## trigonal CMo2 [P-3m1]
v2-sregTM results
electronic density of states near the Fermi level (within about 0.4 eV): 0.538 states/eV per atom

## tetragonal MnMgSe2 [P4/nmm], m/n superlattice, m = 4, n = 4
PBEsol results
remark: not the ground state
electronic density of states near the Fermi level (within about 0.4 eV): 0.284 states/eV per atom
electron spin polarization in an energy window around EF: -5.01 %
maximum site-projected spin moment: 4.253 μB

## tetragonal Al2Ag2La [I4/mmm]
HSE06 results
electronic density of states near the Fermi level (within about 0.4 eV): 0.487 states/eV per atom

## RuCo [Pmma]
MS-PBEl results
electronic density of states near the Fermi level (within about 0.4 eV): 1.031 states/eV per atom
electron spin polarization in an energy window around EF: 9.53 %
maximum site-projected spin moment: 0.929 μB

## CuRuAl2 [P4/mmm], 1 + 1 superlattice
rSCAN results
electronic density of states near the Fermi level (within about 0.4 eV): 0.274 states/eV per atom

## trigonal NbTaS4 [P3m1], m/n superlattice, m = 4, n = 4
r2SCAN+D3(BJ) results
electronic density of states near the Fermi level (within about 0.4 eV): 0.540 states/eV per atom

## LaZrScSi [Amm2], 1 + 1 superlattice
PBEsol results
electronic density of states near the Fermi level (within about 0.4 eV): 1.199 states/eV per atom

## Au2In2Sb [P-3m1]
PBEsol results
electronic density of states near the Fermi level (within about 0.4 eV): 0.396 states/eV per atom

## HfTiV6 [P21/m], 2 + 2 superlattice
HSE06 results
electronic density of states near the Fermi level (within about 0.4 eV): 0.992 states/eV per atom

## V6AlGa [Pm-3], 1 + 1 superlattice
PBEsol results
electronic density of states near the Fermi level (within about 0.4 eV): 1.480 states/eV per atom
electron spin polarization in an energy window around EF: -1.98 %
maximum site-projected spin moment: 0.077 μB

## orthorhombic NbTaBa2O6 [Pmma], m/n superlattice, m = 2, n = 2
PBEsol results
electronic density of states near the Fermi level (within about 0.4 eV): 0.239 states/eV per atom

## Rh2Cu3Ni3 [Pmmm], 1 + 1 superlattice
r2SCAN results
electronic density of states near the Fermi level (within about 0.4 eV): 1.108 states/eV per atom
electron spin polarization in an energy window around EF: -36.37 %
maximum site-projected spin moment: 0.668 μB

## orthorhombic PtNiNb [Pmmn], m/n superlattice, m = 2, n = 2
BLYP results
electronic density of states near the Fermi level (within about 0.4 eV): 0.762 states/eV per atom

## orthorhombic BiSnNi4Sb2 [Pmm2], m/n superlattice, m = 2, n = 2
PBEsol results
electronic density of states near the Fermi level (within about 0.4 eV): 0.533 states/eV per atom

## orthorhombic RuAlTi [Pmmm], m/n superlattice, m = 1, n = 1
optB88-vdW results
electronic density of states near the Fermi level (within about 0.4 eV): 0.755 states/eV per atom

## BaAg2SbAs [I4mm], 1 + 1 superlattice
SCAN results
electronic density of states near the Fermi level (within about 0.4 eV): 0.358 states/eV per atom

## cubic PbCoMnZr [F-43m]
rev-vdW-DF2 results
remark: not the ground state
electronic density of states near the Fermi level (within about 0.4 eV): 1.168 states/eV per atom
electron spin polarization in an energy window around EF: -54.09 %
maximum site-projected spin moment: 2.942 μB

## tetragonal In2BPBi2 [I-4m2]
PBEsol results
electronic density of states near the Fermi level (within about 0.4 eV): 0.255 states/eV per atom

## cubic InNiCoCd [F-43m]
WC results
remark: not the ground state
electronic density of states near the Fermi level (within about 0.4 eV): 0.782 states/eV per atom
electron spin polarization in an energy window around EF: -21.89 %
maximum site-projected spin moment: 0.625 μB

## Ni3Cu [C2/m]
PBEsol results
electronic density of states near the Fermi level (within about 0.4 eV): 1.364 states/eV per atom
electron spin polarization in an energy window around EF: -51.08 %
maximum site-projected spin moment: 0.500 μB

## A15 V3Si [Pm-3n]
LDA results
electronic density of states near the Fermi level (within about 0.4 eV): 1.266 states/eV per atom

## tetragonal Zn4CuCa2Ge3 [P-4m2]
PBEsol results
electronic density of states near the Fermi level (within about 0.4 eV): 0.262 states/eV per atom

## LaCoCuSi2 [P4/nmm]
PBEsol results
electronic density of states near the Fermi level (within about 0.4 eV): 0.656 states/eV per atom

## cubic AgTi3 [Pm-3n]
rSCAN results
electronic density of states near the Fermi level (within about 0.4 eV): 1.182 states/eV per atom